Within r2SCAN+rVV10, a film of SrCuAs (0001) on Sb2TeSe2 (0001) is found to have an interfacial work of separation of 0.903 J/m² and a d_min (film–substrate) of 3.37 Å. Within r2SCAN+rVV10, R-3m LaCuO2(01-12) on P4mm BaTiO3(100) is found to have an interfacial work of separation of 1.68 J/m², a d_min (film–substrate) of 1.85 Å and a dipole potential step across the interface of -0.814 eV. a film of Cu2MgSiS4 (010) on t-ZrO2 (101), fit 2 was studied in r2SCAN+rVV10, where its interfacial work of separation equals 0.760 J/m², its d_min (film–substrate) equals 2.02 Å and its dipole potential step across the interface equals 0.637 eV. a film of Y3TaO7 (100) on ScNiSb (110) was studied in r2SCAN+rVV10, where its interfacial work of separation equals 1.31 J/m², its d_min (film–substrate) equals 1.94 Å and its dipole potential step across the interface equals -2.16 eV. Within r2SCAN+rVV10, a film of Ti2C (111) on Hf2S (0001) is found to have an interfacial work of separation of 4.96 J/m², a d_min (film–substrate) of 2.30 Å and a work function difference (Ti2C minus Hf2S) of 0.785 eV. Within r2SCAN+rVV10, F-43m GaSb(110) on Fm-3m CdF2(110) is found to have an interfacial work of separation of 0.716 J/m², a d_min (film–substrate) of 1.87 Å and a dipole potential step across the interface of 0.738 eV. Within r2SCAN+rVV10, P-3m1 ZrTe2(0001) on P6/mmm CoSn(0001) is found to have an interfacial work of separation of 0.998 J/m², a d_min (film–substrate) of 2.52 Å and a work function difference (ZrTe2 minus CoSn) of 0.255 eV. a film of In (110) on VP (10-10) was studied in r2SCAN+rVV10, where its interfacial work of separation equals 1.30 J/m², its d_min (film–substrate) equals 2.58 Å and its work function difference (In minus VP) equals -0.734 eV. a film of BaAu2P4 (001) on cubic ZrO2 (110) was studied in r2SCAN+rVV10, where its interfacial work of separation equals 1.12 J/m², its d_min (film–substrate) equals 1.57 Å and its dipole potential step across the interface equals 1.59 eV. Within r2SCAN+rVV10, a film of YGe (001) on CaMg2Sb2 (0001) (remark: this method failed a lab check: work of separation) is found to have an interfacial work of separation of 1.14 J/m². a film of TlBiTe2 (0001) on BeO (10-10), fit 2 was studied in r2SCAN+rVV10, where its interfacial work of separation equals 0.257 J/m², its d_min (film–substrate) equals 3.21 Å and its dipole potential step across the interface equals -0.0511 eV. Within r2SCAN+rVV10, Fm-3m Cu(111) on P42/mnm MgTa2O6(100) (remark: this method failed a lab check: work of separation) is found to have an interfacial work of separation of 0.726 J/m².